DFT results

Within r2SCAN+D3(BJ), a Ti dopant on a Nb site (site 3 of 3) in niobium diselenide (NbSe2) (P-6m2) (1 out of 12) (remark: doubtful: the cells may be in different spin or electronic states, so their differences needn't come from the stated change) is found to have a net μ_spin per cell of 2.052 μ_B. A Sn dopant on a Si site in copper metasilicate (CuSiO3) (Pmma) (with 25% tin) was studied in GAM (remark: not the ground state), where its net μ_spin per cell equals 4 μ_B and its highest spin moment of any atom equals 0.588 μ_B. Co substituting for Nb in Nb2O5 (P-1) (1 in 8) was studied in optB88-vdW, where its net μ_spin per cell equals 3.999 μ_B and its highest spin moment of any atom equals 2.124 μ_B. A Co dopant on a Ti site in titanium trisulfide (TiS3) (P21/m) (1 out of 8) was studied in LDA (remark: doubtful: the moment doesn't fit the electron count, so bands are partly filled on this k-mesh), where its net μ_spin per cell equals 0.670 μ_B and its highest spin moment of any atom equals 0.292 μ_B. A N dopant on an O site in ScBa2AsO6 (Fm-3m) (1 out of 24) was studied in r2SCAN+rVV10, where its net μ_spin per cell equals 1 μ_B and its highest spin moment of any atom equals 0.618 μ_B. Within SOGGA, a Sn dopant on a Sb site in MnLiSb (P4/nmm) (1 out of 8) (remark: doubtful) is found to have a net μ_spin per cell of 0.001 μ_B and a highest spin moment of any atom of 3.874 μ_B. Neutral antisite Ge on the Sr sublattice in melilite-type MnSr2Ge2O7 (48-site supercell) was studied in SOGGA, where its net μ_spin per cell equals 20 μ_B and its highest spin moment of any atom equals 4.377 μ_B. Within MS-B86bl, a neutral As vacancy (next to 2 Al and 2 In) in InGa2AlAs4 (Pmm2) (32-atom cell) is found to have a net μ_spin per cell of 0.923 μ_B and a highest spin moment of any atom of 0.066 μ_B. Within OFR2, a neutral Bi vacancy in ScBi2S4Br (C2/m) (48-atom cell) is found to have a net μ_spin per cell of 1.006 μ_B. A Bi dopant on a Pb site in 4H-lead(II) iodide (with 25% bismuth) was studied in rSCAN (remark: doubtful), where its net μ_spin per cell equals 0.490 μ_B and its highest spin moment of any atom equals 0.258 μ_B. Within r2SCAN+rVV10, an Au dopant on a Sn site in 4H-tin(IV) sulfide (P63mc) (1 out of 18) is found to have a net μ_spin per cell of 1 μ_B and a highest spin moment of any atom of 0.255 μ_B. Within r2SCAN, a neutral N vacancy defect (next to 3 Si) in GeSi5N8 (I-4) (28-site supercell) is found to have a net μ_spin per cell of 1 μ_B and a highest spin moment of any atom of 0.218 μ_B. A neutral F interstitial in MnZn2WO6 (R3) (40-atom cell) was studied in PBEsol (remark: not the ground state), where its net μ_spin per cell equals 19 μ_B and its highest spin moment of any atom equals 4.047 μ_B. Neutral antisite Pd on the Br sublattice in PdK5O2Br (P4/mmm) (36-site supercell) was studied in r2SCAN, where its net μ_spin per cell equals 1 μ_B and its highest spin moment of any atom equals 0.121 μ_B. Within r2SCAN, a neutral N vacancy defect (next to 4 B) in AlBN2 (P-4m2) (32-site supercell) (remark: doubtful: the moment doesn't fit the electron count, so bands are partly filled on this k-mesh) is found to have a net μ_spin per cell of 0.593 μ_B and a highest spin moment of any atom of 0.070 μ_B. Within HISS, Sn substituting for Al (site 1 of 2) in Zn3Al2Se6 (R3) (1 in 8) is found to have a net μ_spin per cell of 1 μ_B and a highest spin moment of any atom of 0.165 μ_B. Ru substituting for Fe in CuFeI4 (C2) (1 in 6) was studied in LDA (remark: doubtful: a missing or small moment may come from starting with too little spin, or none), where its net μ_spin per cell equals 3.999 μ_B. A Sb dopant on a Mo site in VMoS2Se2 (P-6m2) (1 out of 4) was studied in LDA (remark: doubtful), where its net μ_spin per cell equals 2.032 μ_B. A neutral H interstitial in elpasolite cesium sodium yttrium chloride (30-site supercell) was studied in LDA, where its net μ_spin per cell equals 1 μ_B and its highest spin moment of any atom equals 0.668 μ_B. Neutral antisite La on the Zr sublattice in TiZrLa2O7 (Imma) (44-site supercell) was studied in OFR2, where its net μ_spin per cell equals 1 μ_B and its highest spin moment of any atom equals 0.176 μ_B. Within HSE06, an In dopant on a Zn site in ZnKSb (P-6m2) (1 out of 8) (remark: doubtful) is found to have a net μ_spin per cell of 0.249 μ_B and a highest spin moment of any atom of 0.026 μ_B. A Nb dopant on a Ge site in Ga2GeO5 (Pnnm) (1 out of 4) was studied in r2SCAN, where its net μ_spin per cell equals 0.944 μ_B. A neutral H vacancy defect in LiH2AsOF6 (Imma) (44-site supercell) was studied in r2SCAN+rVV10, where its net μ_spin per cell equals 1 μ_B. A Mn dopant on an In site in rock-salt indium(III) arsenide (Fm-3m) (1 out of 16) was studied in rMS-RPBEl (remark: doubtful), where its net μ_spin per cell equals 2.343 μ_B.